cubic YZn(111) on a cubic CaF<sub>2</sub>(111) substrate was studied in r²SCAN+rVV10 with HSE06 band edges (remark: this method failed a lab check: a barrier's change between two metals on one substrate), where its n-type Schottky barrier height equals 1.84 eV and its p-type Schottky barrier height equals 7.65 eV. Within r²SCAN with HSE06 band edges, a Ti<sub>5</sub>Si<sub>3</sub>/ZnS(001) Schottky contact (remark: this method failed a lab check: a barrier's change between two contacts on one III–V crystal; this method failed a lab check: a barrier's change between two nitrides or other such compounds on Si or Ge) is found to have an n-type Schottky barrier height of 1.22 eV and a p-type Schottky barrier height of 2.14 eV. Within r²SCAN with hybrid band edges, the GaN/amorphous AlBN<sub>2</sub> interface (remark: a learned potential made the glass; this method failed a lab check: barrier for electrons) is found to have a conduction band offset (AlBN<sub>2</sub> minus GaN) of 1.97 eV. Within r²SCAN+rVV10 with HSE06 band edges, Fm-3m Au(111) on Fm-3m K2PdCl6(111) (remark: this method failed a lab check: a barrier's change between two metals on one substrate) is found to have an n-type Schottky barrier height of 0.277 eV and a p-type Schottky barrier height of 1.86 eV. the 4H-SiC/amorphous Be<sub>2</sub>Y<sub>2</sub>O<sub>5</sub> interface was studied in r²SCAN with hybrid band edges (remark: a learned potential made the glass; this method failed a lab check: barrier for electrons), where its conduction band offset (Be<sub>2</sub>Y<sub>2</sub>O<sub>5</sub> minus 4H-SiC) equals 0.983 eV. Within r²SCAN+rVV10 with HSE06 band edges, single-layer SnSe contacted by Cd(0001) (remark: this method failed a lab check: a barrier's change between two contacts, against spectra) is found to have an n-type Schottky barrier height of 0.566 eV and a p-type Schottky barrier height of 0.979 eV. face-centered cubic Pt(111) on a cubic CuI(110) substrate was studied in r²SCAN+rVV10 with HSE06 band edges (remark: this method failed a lab check: a barrier's change between two metals on one substrate), where its n-type Schottky barrier height equals 1.68 eV and its p-type Schottky barrier height equals 0.871 eV. Within r²SCAN+rVV10 with HSE06 band edges, P21/m MoTe2(001) on R-3 ZnSnF6(01-12) (remark: this method failed a lab check: a barrier's change between two metals on one substrate) is found to have an n-type Schottky barrier height of 0.182 eV and a p-type Schottky barrier height of 6.14 eV. Within r²SCAN+rVV10 with HSE06 band edges, P6/mmm NbAu2(11-20) on Pm-3m Mg3NF3(100) (remark: this method failed a lab check: a barrier's change between two metals on one substrate) is found to have an n-type Schottky barrier height of 2.45 eV and a p-type Schottky barrier height of 3.03 eV. cubic NbN(100) on a B1 NaI(100) substrate was studied in r²SCAN+rVV10 with HSE06 band edges (remark: this method failed a lab check: a barrier's change between two metals on one substrate), where its n-type Schottky barrier height equals 0.783 eV and its p-type Schottky barrier height equals 3.69 eV. Fm-3m Co2MnSi(110) on Cmcm La3TaO7(001) was studied in r²SCAN+rVV10 with HSE06 band edges (remark: this method failed a lab check: a barrier's change between two metals on one substrate), where its n-type Schottky barrier height equals 1.74 eV and its p-type Schottky barrier height equals 3.19 eV. Within r²SCAN+rVV10 with HSE06 band edges, Fm-3m Au(111) on R-3m NaInS2(10-14) (remark: this method failed a lab check: a barrier's change between two metals on one substrate) is found to have an n-type Schottky barrier height of 0.930 eV and a p-type Schottky barrier height of 1.87 eV. Within r²SCAN+rVV10 with HSE06 band edges, P-3m1 TiSe2(0001) on P63mc GaN(10-10) (remark: this method failed a lab check: a barrier's change between two metals on one substrate) is found to have an n-type Schottky barrier height of 2.04 eV and a p-type Schottky barrier height of 1.16 eV. Within r²SCAN with HSE06 band edges, a ReSi/Si(111) Schottky contact is found to have an n-type Schottky barrier height of 0.395 eV and a p-type Schottky barrier height of 0.724 eV. Within r²SCAN+rVV10 with HSE06 band edges, face-centered cubic Au(110) on an orthorhombic CaSnO<sub>3</sub>(001) substrate (remark: this method failed a lab check: a barrier's change between two metals on one substrate) is found to have an n-type Schottky barrier height of 1.49 eV and a p-type Schottky barrier height of 2.72 eV. a Mg/CdSe(0001) Schottky contact was studied in r²SCAN with HSE06 band edges (remark: this method failed a lab check: a barrier's change between two contacts on one III–V crystal; this method failed a lab check: a barrier's change between two nitrides or other such compounds on Si or Ge), where its n-type Schottky barrier height equals -0.297 eV and its p-type Schottky barrier height equals 1.71 eV.